DFT results

Compound & Symmetry & System & Functional & d(F–Zn) at the defect [Å] \\
\hline
monoclinic InGaZnO₄ & P2/m & F_{O}, Ga and Zn ordered in rows, charge +1, Cs symmetry & HSE06 at r2SCAN's lattice & 2.150 \\